First-principles data

Calculations on Au$_{Ge}$ in GeI$_2$ (space group P6$_3$mc) (substituted fraction x = 1/8) with rVV10 yield an energy of substitution of 1.52 eV.

With HSE, we obtain for Sn$_{Al}$ in AuAl (space group P$\bar{3}$1m) (substituted fraction x = 1/18) (remark: doubtful: it includes the strain energy of another functional's geometry) an energy of substitution of 1.13 eV.

With r²SCAN, we obtain for Hf$_{Bi}$ in R-phase BiFeO$_3$ (substituted fraction x = 1/6) an energy of substitution of -5.55 eV.

Calculations on I$_{S}$ (site 4 of 4) in RbIn$_5$S$_8$ (space group C2/m) (substituted fraction x = 1/16) with r2SCAN+SOC (remark: doubtful: it includes the strain energy of another functional's geometry) yield an energy of substitution of 1.16 eV.

Calculations on Mn$_{Ni}$ in double perovskite Ca$_2$NiWO$_6$ (substituted fraction x = 1/4) with HSE yield an energy of substitution of -0.85 eV.

With GGA-PBEsol, we obtain for P substituting for C (next to 6 Ta) in Ta4VC5 (space group I4/mmm) (1 in 25) (remark: doubtful: the cells may differ in a second way, such as a distortion that only some of them made, so their differences needn't come from the stated change) an energy of substitution of 2.18 eV.

Calculations on Zn substituting for Al in Pt2Al (space group Pnma) (1 in 8) with N12 yield an energy of substitution of 1.23 eV.

Calculations on Cr$_{Si}$ (site 1 of 2) in keatite (SiO$_2$) (substituted fraction x = 1/12) with r²SCAN yield an energy of substitution of 3.80 eV.

Calculations on Fe$_{Pt}$ in Pt$_6$Ga$_8$Ge (space group R$\bar{3}$) (substituted fraction x = 1/12) with LDA (remark: doubtful: it includes the strain energy of another functional's geometry) yield an energy of substitution of 0.94 eV.

With MACE-MPA-0 (machine-learned potential), we obtain for I$_{S}$ (site 2 of 3) in Ag$_3$PS$_4$ (space group Pmn2$_1$) (substituted fraction x = 1/16) an energy of substitution of 0.43 eV.

Calculations on Ge substituting for In in L12 Pt3In (space group Pm-3m) (1 in 8) with TM (remark: doubtful: it includes the strain energy of another functional's geometry) yield an energy of substitution of 0.37 eV.

With PET-OMat-S (machine-learned potential), we obtain for C substituting for Si in Zr2MoSi2 (space group P4/mbm) (1 in 12) an energy of substitution of 2.02 eV.

With rev-vdW-DF2, we obtain for Si$_{As}$ (site 1 of 5) in As$_5$Te$_7$I (space group P1) (substituted fraction x = 1/10) an energy of substitution of 0.46 eV.

Calculations on Zn$_{Cu}$ (site 1 of 2) in enargite-type Cu$_3$SbS$_4$ (substituted fraction x = 1/12) with LDA (remark: doubtful: it includes the strain energy of another functional's geometry) yield an energy of substitution of -0.59 eV.

Calculations on Br$_{S}$ (next to 1 Cu and 3 Ti) in Cu$_2$CoTi$_3$S$_8$ (space group R$\bar{3}$m) (substituted fraction x = 1/16) with r²SCAN yield an energy of substitution of 0.25 eV.

Calculations on Bi substituting for Te (next to 1 Ag and 2 In) in AgIn4AlTe8 (space group P-42m) (1 in 16) with HSE (remark: doubtful: it includes the strain energy of another functional's geometry) yield an energy of substitution of 1.29 eV.